Compound  Space group  Case  Functional  Remark  Result
orthorhombic Ca2VN3  Cmc21  neutral N self-interstitial (N_i), 36-atom supercell, referenced to the pure elements  r2SCAN meta-GGA  -  defect formation enthalpy ΔH_f 1.73 eV
monoclinic Ba3CuIn(010) surface  C2/m  slab thickness = 8.6 Å  HSEsol  doubtful: it includes the strain energy of another functional's geometry  surface formation energy 0.34 J m-2